Computed values

FeRhAs (P2_1/m) by r²SCAN => Fe 3d orbital occupancy per atom 6.7, occupied Fe 3d band center relative to the Fermi level -2.91 eV, Rh 4d orbital occupancy per atom 8.3, occupied Rh 4d band center relative to the Fermi level -2.78 eV, As 4s orbital occupancy per atom 1.6, occupied As 4s band center relative to the Fermi level -12.82 eV
CeZnGeO (P4/nmm) by r²SCAN => Ce 5d orbital occupancy per atom 1.6, occupied Ce 5d band center relative to the Fermi level -4.50 eV, Ce 4f orbital occupancy per atom 1.1, occupied Ce 4f band center relative to the Fermi level -1.27 eV, Zn 3d orbital occupancy per atom 9.9, occupied Zn 3d band center relative to the Fermi level -7.58 eV
Ag2TiV2Se6 (C2/m) by r²SCAN => Ag 4d orbital occupancy per atom 9.8, occupied Ag 4d band center relative to the Fermi level -3.93 eV, Ti 3d orbital occupancy per atom 2.7, occupied Ti 3d band center relative to the Fermi level -2.90 eV, V 3d orbital occupancy per atom 3.7, occupied V 3d band center relative to the Fermi level -1.69 eV
Bi11Co2O20 (P1) by r2SCAN+U => O 2p orbital occupancy per atom 5.0, occupied O 2p band center relative to the valence band maximum -2.54 eV
Ti2Ir9Zn (P4/mmm) by r²SCAN => Ti 3d orbital occupancy per atom 2.8, occupied Ti 3d band center relative to the Fermi level -2.65 eV, Ir 5d orbital occupancy per atom 7.9, occupied Ir 5d band center relative to the Fermi level -3.27 eV, Zn 3d orbital occupancy per atom 10, occupied Zn 3d band center relative to the Fermi level -7.20 eV
Ru2TiIn (P4/mmm) by r²SCAN => Ru 4d orbital occupancy per atom 7.5, occupied Ru 4d band center relative to the Fermi level -1.95 eV, Ti 3d orbital occupancy per atom 2.7, occupied Ti 3d band center relative to the Fermi level -2.11 eV, In 5s orbital occupancy per atom 1.0, occupied In 5s band center relative to the Fermi level -6.34 eV
Rb3Ca(AsO4)2 (C2/m) by r²SCAN => Rb 4p orbital occupancy per atom 6.0, occupied Rb 4p band center relative to the valence band maximum -8.43 eV, As 4s orbital occupancy per atom 0.5, occupied As 4s band center relative to the valence band maximum -7.38 eV, As 4p orbital occupancy per atom 1.2, occupied As 4p band center relative to the valence band maximum -3.90 eV
Y5Al2Sn (I4/mcm) by r²SCAN => Sn 5p orbital occupancy per atom 3.3, occupied Sn 5p band center relative to the Fermi level -2.18 eV
Mo4Fe2Si5 (Ibam) by r²SCAN => Mo 4d orbital occupancy per atom 5.5, occupied Mo 4d band center relative to the Fermi level -2.93 eV, Fe 3d orbital occupancy per atom 6.9, occupied Fe 3d band center relative to the Fermi level -2.95 eV, Si 3p orbital occupancy per atom 2.8, occupied Si 3p band center relative to the Fermi level -4.60 eV
Mg6Pt5Zn (P2/m) by r²SCAN => Pt 5d orbital occupancy per atom 9.4, occupied Pt 5d band center relative to the Fermi level -3.44 eV, Zn 3d orbital occupancy per atom 10, occupied Zn 3d band center relative to the Fermi level -7.76 eV
RbTl2Al3F12 (R-3m) by r²SCAN => Al 3p orbital occupancy per atom 0.5, occupied Al 3p band center relative to the valence band maximum -4.09 eV, F 2p orbital occupancy per atom 5.7, occupied F 2p band center relative to the valence band maximum -2.49 eV
Tl2CdCl2F2 (I4/mmm) by r²SCAN => Cl 3p orbital occupancy per atom 5.5, occupied Cl 3p band center relative to the valence band maximum -1.75 eV, F 2p orbital occupancy per atom 5.7, occupied F 2p band center relative to the valence band maximum -3.02 eV
titanic sulfate (Ti(SO4)2) (C2/m) by r2SCAN+rVV10 => Ti 3d orbital occupancy per atom 1.9, occupied Ti 3d band center relative to the valence band maximum -3.78 eV, S 3p orbital occupancy per atom 1.2, occupied S 3p band center relative to the valence band maximum -6.05 eV, O 2p orbital occupancy per atom 4.8, occupied O 2p band center relative to the valence band maximum -2.81 eV
BaSm2CoO5 (Immm) by r2SCAN+U => O 2p orbital occupancy per atom 5.0, occupied O 2p band center relative to the valence band maximum -2.66 eV
Pd8Au2S (P-1) by r²SCAN => Pd 4d orbital occupancy per atom 9.3, occupied Pd 4d band center relative to the Fermi level -2.53 eV, Au 5d orbital occupancy per atom 9.7, occupied Au 5d band center relative to the Fermi level -3.88 eV, S 3p orbital occupancy per atom 4.0, occupied S 3p band center relative to the Fermi level -7.08 eV
La3MgIn (Cmcm) by r²SCAN => In 5p orbital occupancy per atom 2.3, occupied In 5p band center relative to the Fermi level -1.39 eV
BaCaTe2 (C2/m) by r2SCAN+rVV10 => Ba 5p orbital occupancy per atom 6.0, occupied Ba 5p band center relative to the valence band maximum -12.64 eV, Te 5s orbital occupancy per atom 1.9, occupied Te 5s band center relative to the valence band maximum -9.66 eV, Te 5p orbital occupancy per atom 5.4, occupied Te 5p band center relative to the valence band maximum -1.31 eV
La3Pd6Al2 (Im-3m) by r²SCAN => La 5d orbital occupancy per atom 2.1, occupied La 5d band center relative to the Fermi level -2.39 eV, La 4f orbital occupancy per atom 0.2, occupied La 4f band center relative to the Fermi level -2.37 eV, Pd 4d orbital occupancy per atom 9.3, occupied Pd 4d band center relative to the Fermi level -3.38 eV
PaSiO4 (I41/amd) by r²SCAN => O 2p orbital occupancy per atom 4.9, occupied O 2p band center relative to the valence band maximum -6.14 eV
KPbNpCl6 (P-31c) by r2SCAN+U => K 3p orbital occupancy per atom 6.0, occupied K 3p band center relative to the valence band maximum -13.23 eV, Pb 6s orbital occupancy per atom 2.0, occupied Pb 6s band center relative to the valence band maximum -7.18 eV, Pb 6p orbital occupancy per atom 1.2, Np 6d orbital occupancy per atom 1.6
Sc6PtAs2S3 (C2/m) by r²SCAN => As 4p orbital occupancy per atom 4.1, occupied As 4p band center relative to the Fermi level -3.25 eV, S 3p orbital occupancy per atom 4.8, occupied S 3p band center relative to the Fermi level -5.16 eV
NaLi2NpO4 (I-4m2) by r2SCAN+U => Np 6d orbital occupancy per atom 1.7, occupied Np 6d band center relative to the valence band maximum -4.07 eV, Np 5f orbital occupancy per atom 3.7, occupied Np 5f band center relative to the valence band maximum -1.60 eV, O 2p orbital occupancy per atom 4.8, occupied O 2p band center relative to the valence band maximum -3.05 eV
MnV(PO4)2 (P1) by r2SCAN+U => O 2p orbital occupancy per atom 5.0, occupied O 2p band center relative to the valence band maximum -4.63 eV
Sc4NiGa (P2_1/m) by r²SCAN => Ga 4p orbital occupancy per atom 2.9, occupied Ga 4p band center relative to the Fermi level -1.86 eV
Sr2MgNi3Ge4 (P-4m2) by r²SCAN => Ni 3d orbital occupancy per atom 8.9, occupied Ni 3d band center relative to the Fermi level -1.78 eV, Ge 4s orbital occupancy per atom 1.6, occupied Ge 4s band center relative to the Fermi level -8.52 eV, Ge 4p orbital occupancy per atom 3.4, occupied Ge 4p band center relative to the Fermi level -2.61 eV
Ni15Cu4Zn (P4/mmm) by r²SCAN => Ni 3d orbital occupancy per atom 8.9, occupied Ni 3d band center relative to the Fermi level -1.92 eV, Cu 3d orbital occupancy per atom 9.7, occupied Cu 3d band center relative to the Fermi level -3.11 eV, Zn 3d orbital occupancy per atom 10, occupied Zn 3d band center relative to the Fermi level -7.34 eV
Rb4PbCu3F12 (Im-3m) by r2SCAN+U => Rb 4p orbital occupancy per atom 6.0, occupied Rb 4p band center relative to the valence band maximum -9.02 eV, Pb 6s orbital occupancy per atom 1.8, occupied Pb 6s band center relative to the valence band maximum -5.51 eV, Pb 6p orbital occupancy per atom 0.7, occupied Pb 6p band center relative to the valence band maximum -5.55 eV
C9H3Cl3N4O5 (P2_1) by r2SCAN+rVV10 => C 2p orbital occupancy per atom 2.5, occupied C 2p band center relative to the valence band maximum -4.76 eV, H 1s orbital occupancy per atom 0.6, occupied H 1s band center relative to the valence band maximum -5.34 eV, O 2p orbital occupancy per atom 4.3, occupied O 2p band center relative to the valence band maximum -3.26 eV
C16H8Cl2Cu2N4O2 (P-1) by r2SCAN+rVV10 => N 2p orbital occupancy per atom 2.9, occupied N 2p band center relative to the valence band maximum -6.72 eV, H 1s orbital occupancy per atom 0.6, occupied H 1s band center relative to the valence band maximum -7.17 eV, Cl 3p orbital occupancy per atom 5.6, occupied Cl 3p band center relative to the valence band maximum -3.76 eV
Tl2PbRh2O6 (C2/m) by r²SCAN => Tl 6s orbital occupancy per atom 1.7, occupied Tl 6s band center relative to the valence band maximum -4.68 eV, Tl 6p orbital occupancy per atom 0.7, occupied Tl 6p band center relative to the valence band maximum -4.53 eV, Pb 6s orbital occupancy per atom 1.2, occupied Pb 6s band center relative to the valence band maximum -6.95 eV
Hf2Mn3Al (P6_3/mmc) by r²SCAN => Hf 5d orbital occupancy per atom 3.2, occupied Hf 5d band center relative to the Fermi level -1.79 eV, Mn 3d orbital occupancy per atom 5.6, occupied Mn 3d band center relative to the Fermi level -2.73 eV, Al 3p orbital occupancy per atom 2.7, occupied Al 3p band center relative to the Fermi level -2.88 eV
Rb2Li2PaSe4 (C2/m) by r2SCAN+rVV10 => Rb 4p orbital occupancy per atom 6.0, occupied Rb 4p band center relative to the valence band maximum -11.94 eV, Pa 6d orbital occupancy per atom 2.4, Pa 5f orbital occupancy per atom 1.8, occupied Pa 5f band center relative to the valence band maximum -1.00 eV, Se 4p orbital occupancy per atom 4.9